diamond-cubic Ge (Fd-3m), Li substituting for Ge, 1.85% Li by DFT-HSE06 -> computed widest gap near the Fermi level 0.251 eV, computed gap between filled and empty levels 0.000 eV